* Ba₄GeSb₄ (space group P4₂/nmc, #137): r2SCAN+rVV10 formation energy -1.06 eV per atom
* RbK2HfI8 (space group P2/m): r2SCAN+rVV10 formation energy -1.21 eV per atom
* ScZrS₂ (space group R3m, #160): r²SCAN formation energy -1.89 eV per atom
* HfPdAu₆ (space group C2/m, #12): r²SCAN formation energy -0.29 eV per atom
* Cs₂NbF₇ (space group C2/c, #15): r²SCAN formation energy -3.36 eV per atom
* NiSeO2 (space group P1): r2SCAN+U formation energy -0.72 eV per atom
* Ba₂SrSbO₆ (space group Fm3̄m, #225): r²SCAN formation energy -2.45 eV per atom
* SrCu₄Zn₄ (space group I4/m, #87): r²SCAN formation energy -0.13 eV per atom
* Ba5SiAt4 (space group I4/m): r2SCAN+rVV10 formation energy -1.27 eV per atom
* SrCu6Sb4 (space group P-6): r²SCAN formation energy -0.10 eV per atom
* Rb₂UO₂Se₂ (space group C2/m, #12): r2SCAN+rVV10 formation energy -2.25 eV per atom
* TlU(PO₄)₂ (space group P3̄m1, #164): r2SCAN+U formation energy -2.62 eV per atom
* MgNi5Ga2 (space group I4/mmm): r²SCAN formation energy -0.23 eV per atom
* ordered Ba₃Sr₀.₂₅Ca₀.₇₅Ru₂O₉ (space group P3̄m1, #164): r²SCAN formation energy -2.36 eV per atom
* Ti₄Mn (space group I4/m, #87): r²SCAN formation energy -0.04 eV per atom
* La₅YCo₃ (space group C2/m, #12): r²SCAN formation energy 0.03 eV per atom
* Hf₄N (space group Pm3̄m, #221): r²SCAN formation energy -0.76 eV per atom
* ordered LaMg₀.₅Zn₁.₅Au₂ (space group P4̄m2, #115): r²SCAN formation energy -0.62 eV per atom
* ordered CaMg₀.₅Zn₀.₅Bi₂ (space group I4̄m2, #119): r2SCAN+rVV10 formation energy -0.56 eV per atom
* Fr2RbCrF6 (space group Fm-3m): r2SCAN+U formation energy -3.10 eV per atom
* ordered Sn₀.₅Ge₀.₂₅Si₀.₂₅ (space group I4̄2d, #122): r²SCAN formation energy 0.09 eV per atom
* ScZr2Ru (space group P4mm): r²SCAN formation energy -0.34 eV per atom
* C₃₀H₁₆CuN₆O₂ (space group P1̄, #2): r2SCAN+rVV10 formation energy 0.06 eV per atom
* YSc₃Ir₄ (space group P4/mmm, #123): r²SCAN formation energy -1.02 eV per atom
* Y₂RhGa₈ (space group P4/mmm, #123): r²SCAN formation energy -0.59 eV per atom
* Mg₂Rh₅AlSi₂ (space group P4/mbm, #127): r²SCAN formation energy -0.83 eV per atom
* Ti₂AuAl₂ (space group P4/mbm, #127): r²SCAN formation energy -0.44 eV per atom
* InAsO₃ (space group Pnma, #62): r²SCAN formation energy -1.51 eV per atom
* Sr₂Ir₅Si₄ (space group Fmmm, #69): r²SCAN formation energy -0.85 eV per atom
* Ba₃Ge₂Bi₃ (space group C2/m, #12): r2SCAN+rVV10 formation energy -0.76 eV per atom
* Zr₂RhGa₃ (space group Cm, #8): r²SCAN formation energy -0.72 eV per atom
* CrFeRuGe (space group F-43m): r²SCAN formation energy -0.03 eV per atom